Calculated properties

Calculations on acetylacetone (enol) adsorbed on bare bixbyite Y2O3(111) (non-dissociative adsorption, θ = 0.52 nm⁻²) with rev-vdW-DF2//r²SCAN+rVV10 (remark: at best metastable, as a reacted form is lower in r2SCAN+rVV10) yield an Ead (negative values indicate attraction to the surface) of -1.99 eV. Calculations on lithium- and indium-codoped wurtzite ZnO, with 8.33% and 8.33% of cation sites occupied, respectively (0 GPa, Zn₄₀Li₄In₄O₄₈ quasirandom supercell, single configuration) with DFT (r2SCAN) (remark: not checked against measurements) yield a stiffened longitudinal acoustic velocity along c of 5.71 km/s.